DFT results

P2/c InTaO4(11-1) on Pnma BiCuS2(001) | r2SCAN+rVV10 with HSE06 band edges | hole barrier from InTaO4 into BiCuS2: -2.46 eV | electron barrier from BiCuS2 into InTaO4: 1.70 eV
rhombohedral Bi2Te2S(0001)/hexagonal tungsten diselenide (0001) stack | r2SCAN+rVV10 with HSE06 band edges | hole barrier from Bi2Te2S into WSe2: -0.285 eV | electron barrier from WSe2 into Bi2Te2S: -1.47 eV
Pnma Sb2S3(100) on P-3m1 HfSe2(0001) | r2SCAN+rVV10 with HSE06 band edges | hole barrier from Sb2S3 into HfSe2: 0.0646 eV | electron barrier from HfSe2 into Sb2S3: 0.851 eV
Pmc21 InGaN2(100) [wurtzite (11-20)] on C2/c V2Se9(110) | r2SCAN+rVV10 with HSE06 band edges | hole barrier from InGaN2 into V2Se9: -0.225 eV | electron barrier from V2Se9 into InGaN2: -0.165 eV
zinc-blende aluminum antimonide (100)/cubic silicon(100) stack, fit 2 | r2SCAN+rVV10 with HSE06 band edges | hole barrier from AlSb into Si: -0.0328 eV | electron barrier from Si into AlSb: 0.406 eV
F-43m ZnTe(110) on R-3 MnTiO3(10-14) | r2SCAN+rVV10 with HSE06 band edges | hole barrier from ZnTe into MnTiO3: 1.55 eV | electron barrier from MnTiO3 into ZnTe: 0.231 eV
cubic gallium antimonide (110)/rock-salt magnesium oxide (100) stack | r2SCAN+rVV10 with HSE06 band edges | hole barrier from GaSb into MgO: 1.84 eV | electron barrier from MgO into GaSb: -4.23 eV
hexagonal SrIn2P2(0001)/hexagonal Ba4Ta2O9(0001) stack | r2SCAN+rVV10 with HSE06 band edges | hole barrier from SrIn2P2 into Ba4Ta2O9: 2.64 eV | electron barrier from Ba4Ta2O9 into SrIn2P2: -1.95 eV
cubic magnesium stannide (110)/cubic barium stannate (110) stack, fit 2 | r2SCAN+rVV10 with HSE06 band edges | hole barrier from Mg2Sn into BaSnO3: 3.64 eV | electron barrier from BaSnO3 into Mg2Sn: 1.10 eV
tetragonal zirconia(001)/orthorhombic Rb2PtS2(001) stack | r2SCAN+rVV10 with HSE06 band edges | hole barrier from ZrO2 into Rb2PtS2: -4.95 eV | electron barrier from Rb2PtS2 into ZrO2: -1.67 eV
cubic rubidium fluoride (100)/tetragonal BaHfN2(001) stack | r2SCAN+rVV10 with HSE06 band edges | hole barrier from RbF into BaHfN2: -5.64 eV | electron barrier from BaHfN2 into RbF: -0.0452 eV
Pa-3 MgTe2(100) on Fm-3m SrS(100) | r2SCAN+rVV10 with HSE06 band edges | hole barrier from MgTe2 into SrS: 0.473 eV | electron barrier from SrS into MgTe2: -1.20 eV
ferroelectric orthorhombic zirconia(100)/monoclinic tantalum oxynitride (100) stack | r2SCAN+rVV10 with HSE06 band edges | hole barrier from ZrO2 into TaON: -1.36 eV | electron barrier from TaON into ZrO2: 1.07 eV
I41/amd TiO2(112) on R-3c Al6Ge5(10-11), fit 2 | r2SCAN+rVV10 with HSE06 band edges | hole barrier from TiO2 into Al6Ge5: -3.05 eV | electron barrier from Al6Ge5 into TiO2: -0.263 eV
trigonal germanium dioxide (10-10)/tetragonal La2Pd2O5(110) stack | r2SCAN+rVV10 with HSE06 band edges | hole barrier from GeO2 into La2Pd2O5: -2.29 eV | electron barrier from La2Pd2O5 into GeO2: 0.280 eV
P63/mmc K3Bi(0001) on Pnma Sr2Ge(100) | r2SCAN+rVV10 with HSE06 band edges | hole barrier from K3Bi into Sr2Ge: -0.537 eV | electron barrier from Sr2Ge into K3Bi: -1.15 eV